TaSr2RbO5 [#71]
functional: DFT (PBEsol)
enthalpy of formation: -2.84 eV per atom

Mg2Y3Al [P-3m1]
functional: optB86b-vdW
enthalpy of formation: -0.24 eV per atom

ordered Rh3As0.5P1.5 [#42]
functional: PET-MAD-S 1.6 (machine-learned potential)
enthalpy of formation: -0.70 eV per atom

Sc2Hf2O7 [C2/m]
functional: r²SCAN+D3(BJ)-ATM
enthalpy of formation: -3.68 eV per atom

ZnPb3S2Se2 [#160]
functional: PET-OMat-S (machine-learned potential)
enthalpy of formation: -0.49 eV per atom

LaAgZn2 [Fm-3m]
functional: r2SCAN meta-GGA
enthalpy of formation: -0.25 eV per atom

Ga2Al2AsSb3 [P3m1]
functional: vdW-DF3-opt2
enthalpy of formation: -0.17 eV per atom

ordered BaSe0.5Te0.5 [#123]
functional: DFT (PBEsol)
enthalpy of formation: -1.90 eV per atom

LaK3Br6 [#12]
functional: r2SCAN meta-GGA
enthalpy of formation: -2.20 eV per atom

Ti6CO2 [#162]
functional: r2SCAN meta-GGA
enthalpy of formation: -1.56 eV per atom

InAgCuCa [#216]
functional: HSE06 hybrid DFT
enthalpy of formation: -0.22 eV per atom

In2SnS5 [P1]
functional: PET-MAD-S 1.6 (machine-learned potential)
enthalpy of formation: -0.56 eV per atom

CuGePSe [#160]
functional: DFT-LDA
enthalpy of formation: -0.15 eV per atom

Ni2ZrSi2 [#139]
functional: HSE06 hybrid DFT
enthalpy of formation: -0.88 eV per atom

AlZn2MgCa [#119]
functional: rVV10
enthalpy of formation: -0.24 eV per atom

Ga2SrB2N [#139]
functional: TM
enthalpy of formation: -0.39 eV per atom

Ti2W3Ta2 [#166]
functional: DFT (PBEsol)
enthalpy of formation: -0.01 eV per atom

ZrHf3B2S2 [#156]
functional: DFT (PBEsol)
enthalpy of formation: -1.27 eV per atom

Au5Sc [#189]
functional: revTPSS
enthalpy of formation: -0.39 eV per atom

NaKAsH [#156]
functional: vdW-DF2
enthalpy of formation: -0.42 eV per atom

AlMnRh2 [#123]
functional: HSE06 hybrid DFT
enthalpy of formation: -0.99 eV per atom

Al2Cu2NiRhZr2 [#115]
functional: r2SCAN meta-GGA
enthalpy of formation: -0.59 eV per atom

Sn2Ge3Se2Te2S [#8]
functional: PET-OMat-S (machine-learned potential)
enthalpy of formation: -0.21 eV per atom

Lu4Te5S [Pm]
functional: HSE06 hybrid DFT
enthalpy of formation: -1.65 eV per atom